Computed values

orthorhombic ordered Cr₂Ga₀.₅Al₀.₅ (Cmmm, no. 65) by r2SCAN -> largest local spin moment inside an integration sphere 2.48 μB
LaMnGe2 (Cmcm) by r2SCAN -> largest local spin moment inside an integration sphere 3.71 μB
orthorhombic BaFe₂(P₂O₇)F₂ (Pmmn, no. 59) by r2SCAN+U -> largest local spin moment inside an integration sphere 3.45 μB, altermagnetic stabilisation energy, min E_other − min EAM -1.1 meV per magnetic atom
dittmarite-type KMnPO₄·H₂O by r2SCAN+U -> largest local spin moment inside an integration sphere 4.21 μB, average spin splitting in the highest 1 eV of occupied states 0.003 eV, average spin splitting in the lowest 1 eV of unoccupied states 0.003 eV, altermagnetic stabilisation energy, min E_other − min EAM 0.0 meV per magnetic atom
tetragonal TiTaMoCo (P4mm, no. 99) by r2SCAN -> largest local spin moment inside an integration sphere 1.32 μB
monoclinic NaCrF₄ (P2₁/c, no. 14) by r2SCAN+U -> largest local spin moment inside an integration sphere 2.35 μB, average spin splitting in the highest 1 eV of occupied states 0.006 eV, average spin splitting in the lowest 1 eV of unoccupied states 0.007 eV, altermagnetic stabilisation energy, min E_other − min EAM 0.0 meV per magnetic atom
GaGeMoO6 (P42nm) by r2SCAN+U -> largest local spin moment inside an integration sphere 0.57 μB, average spin splitting in the highest 1 eV of occupied states 0.034 eV, average spin splitting in the lowest 1 eV of unoccupied states 0.10 eV, altermagnetic stabilisation energy, min E_other − min EAM 6.0 meV per magnetic atom
tetragonal YCr₂Si₂ (I4/mmm, no. 139) by r2SCAN -> largest local spin moment inside an integration sphere 2.89 μB
orthorhombic Mn₂AlSi (Pmmm, no. 47) by r2SCAN -> largest local spin moment inside an integration sphere 2.99 μB
orthorhombic Gd₂HfO₅ (Pnma, no. 62) by r2SCAN -> largest local spin moment inside an integration sphere 6.88 μB, altermagnetic stabilisation energy, min E_other − min EAM -0.6 meV per magnetic atom
tetragonal Rb₂WI₂Cl₄ (I4/mmm, no. 139) by r2SCAN+U+rVV10 -> largest local spin moment inside an integration sphere 1.25 μB
YAlIrO6 (P-31c) by r2SCAN -> largest local spin moment inside an integration sphere 1.11 μB
MgNiGa4O8 (R3m) by r2SCAN+U -> largest local spin moment inside an integration sphere 1.68 μB
tetragonal V₃Cr₂Al (P4/mmm, no. 123) by r2SCAN -> largest local spin moment inside an integration sphere 1.55 μB
monoclinic ZrV₂Ni₄As₄ (Pm, no. 6) by r2SCAN -> largest local spin moment inside an integration sphere 1.78 μB
Gd2Ru2O7 (Fd-3m) by r2SCAN -> largest local spin moment inside an integration sphere 6.83 μB
rhombohedral Mg₂Fe₃Sb (R3̄m, no. 166) by r2SCAN -> largest local spin moment inside an integration sphere 2.69 μB
tetragonal Cu₂MnSiTe₄ (I4̄2m, no. 121) by r2SCAN+rVV10 -> largest local spin moment inside an integration sphere 4.34 μB
Co2In2O7 (I41/amd) by r2SCAN+U -> largest local spin moment inside an integration sphere 1.05 μB, altermagnetic stabilisation energy, min E_other − min EAM -0.3 meV per magnetic atom
rhombohedral Li₄Fe₃GaO₈ (R3̄m, no. 166) by r2SCAN+U -> largest local spin moment inside an integration sphere 4.00 μB
Ba2CaCu3O6 (P4/mmm) by r2SCAN+U -> largest local spin moment inside an integration sphere 0.45 μB
orthorhombic V₅Mn (Cmmm, no. 65) by r2SCAN -> largest local spin moment inside an integration sphere 2.17 μB
cubic Fe₄InSb₁₂ (Im3̄, no. 204) by r2SCAN -> largest local spin moment inside an integration sphere 1.71 μB, altermagnetic stabilisation energy, min E_other − min EAM -17 meV per magnetic atom
tetragonal Ti₄SnSb (I4mm, no. 107) by r2SCAN -> largest local spin moment inside an integration sphere 0.68 μB